We ran r2SCAN on Mn$_2$Al$_3$Ge (space group P2$_1$, monoclinic) and found that its calculated band gap is 0.0 eV.
We ran HSE06 on FeSeS (space group Pmn2$_1$, orthorhombic) and found that its calculated band gap is 1.9 eV.
When Ba$_4$Ga$_6$O$_{12}$Te (space group I-43m, cubic) is calculated with r2SCAN, the calculated band gap is 2.4 eV.
We ran HSE06 on Na$_3$Li$_3$Lu$_4$O$_9$ (space group P2/m, monoclinic) and found that its calculated band gap is 4.2 eV.
When KFePtO4 (space group P-1) is calculated with r2SCAN+U, the calculated band gap is 2.1 eV.
We ran HSE06 on CaBe2N2 (space group I4/mcm) and found that its calculated band gap is 3.7 eV.
We ran r2SCAN on Y$_5$Si$_3$O$_{12}$N (space group P2$_1$/m, monoclinic) and found that its calculated band gap is 4.8 eV.
When SrO$_2$ (space group Pna2$_1$, orthorhombic) is calculated with HSE06, the calculated band gap is 5.4 eV.
We ran HSE06+D3 on Ge$_2$Sb$_2$Te$_2$S$_3$ (space group P-3m1, trigonal) (remark: without spin-orbit coupling) and found that its calculated band gap is 0.2 eV.
When LiCl (space group P6$_3$mc, hexagonal) is calculated with DD-r2SCANH, the calculated band gap is 9.6 eV. In experiments on LiCl (NaCl structure, Fm-3m), the band gap is 9.5 eV (approximate value).
We ran r2SCAN+rVV10 on NiPSe$_3$ (space group C2/m, monoclinic) and found that its calculated band gap is 1.2 eV. Experimentally, NiPSe3 (C2/m) has an optical gap of 1.2 eV.
We ran r2SCAN+rVV10 on Ba$_3$SnS$_4$ (space group R3m, rhombohedral) and found that its calculated band gap is 1.6 eV.
When AgTaS$_2$ (space group P6$_3$/mmc, hexagonal) is calculated with HSE06, the calculated band gap is 0.0 eV.
When Li$_2$BC (space group R3m, rhombohedral) is calculated with PBEsol, the calculated band gap is 0.0 eV.
When RbGaSb$_4$ (space group Pnma, orthorhombic) is calculated with HSE06, the calculated band gap is 0.9 eV.
When AlGeTe (space group R-3m, rhombohedral) is calculated with HSE06, the calculated band gap is 1.3 eV.
We ran DD-RSH-CAM with spin-orbit coupling on Sr3PbS4 (space group Pm-3m) and found that its calculated band gap is 1.0 eV.
When Sr$_4$SnBi$_4$ (space group P-43n, cubic) is calculated with HSE06 (remark: without spin-orbit coupling), the calculated band gap is 0.5 eV.
We ran r2SCAN on YAl3O6 (space group Cmcm) and found that its calculated band gap is 5.6 eV.
When NaLaIn4I8 (space group I-4) is calculated with r2SCAN, the calculated band gap is 2.2 eV.
We ran DD-RSH-CAM with spin-orbit coupling on Li$_2$SrPbV$_2$O$_8$ (space group Pc, monoclinic) and found that its calculated band gap is 5.6 eV.
When Hg(NH$_2$)Br (space group Pmma, orthorhombic) is calculated with HSE06, the calculated band gap is 3.2 eV.
When Ca6PdSi2 (space group P-62m) is calculated with r2SCAN+rVV10, the calculated band gap is 0.0 eV.
We ran r2SCAN on AgMnSe$_2$ (space group P3m1, trigonal) and found that its calculated band gap is 0.0 eV.